Within ωB97M-V//ωB97X-D3(BJ), the gas-phase dissociative electron attachment e⁻ + HfCl3(hmds) → HfCl3 + hmds⁻ (hmds: bis(trimethylsilyl)amido) (remark: not checked against measurements) is found to have a thermodynamic threshold energy at 0 K of 2.46 eV.

perovskite-type SrZrO3 with 2 N and 1 vacancy, both on the O sublattice, per 8 formula units (stress-free P1 cell, most stable ordering found, pseudocubic frame with a ≤ b ≤ c) was studied in r2SCAN+rVV10 (remark: not checked against measurements; the cell is polar, so this may be a frozen ferroelectric's response; includes local shifts around the defects), where its ionic polarization calculated from formal charges equals 3.9 μC/cm².

The gold interstitial in stibnite S3Sb2 (μi = μi(pure element) for every species) was studied in hybrid DFT (HSE06) (remark: a lower state may be missing; not checked against measurements), where its defect formation energy with EF halfway between the VBM and CBM equals 0.88 eV, its defect charge state q (EF at midgap) equals 1 e, its E_f(q = +3, EF = E_VBM) equals -0.45 eV, its E_f(q = +1, EF = E_VBM) equals -0.04 eV and its E_f(q = -1, EF = E_VBM) equals 2.52 eV.

Ga in fcc Al at the Σ = 11 symmetric tilt boundary, GB plane (113), rotation axis [1-10] (areal solute density 1/0.93 nm⁻²) was studied in RPBE (remark: the same calculation in r2SCAN missed its lab check), where its E_seg at the most favorable segregation site, relative to a substitutional site in bulk Al (negative if bound) equals -0.10 eV.